DFT results

Compound; System; Theory; Number of excess majority-spin electrons at a distance of 0.3 Å; Number of excess majority-spin electrons at a distance of 0.35 Å; Number of excess majority-spin electrons at a distance of 0.4 Å; Number of excess majority-spin electrons at a distance of 0.45 Å; Number of excess majority-spin electrons at a distance of 0.5 Å; Number of excess majority-spin electrons at a distance of 0.6 Å
an isolated pair of neutral N and Ne atoms; lowest electronic state found, spin-unrestricted; scalar-relativistic r2SCAN; 3; 3; 3; 3; 3; 3